compound, space group, system, method, remark, result
trigonal ZnCdTe2, #156, "(0001) biaxial strain, ε = +1%", HSE06@PBE, -, calculated energy gap 1.44 eV
monoclinic LaPb2PS6, #12, -, DFT-PBE, -, E_form -0.58 eV/atom
tetragonal lanthanum oxytelluride, #139, -, DFT-PBE, doubtful, static k value 24.0
HfTi7Si7Ge, Pm, +1.5% biaxial strain in the (001) plane, PET-OMat-S (machine-learned potential), -, "total energy per atom referenced to zero strain 6.231 meV atom⁻¹; average in-plane normal stress (+ tensile, − compressive) 4.215 GPa"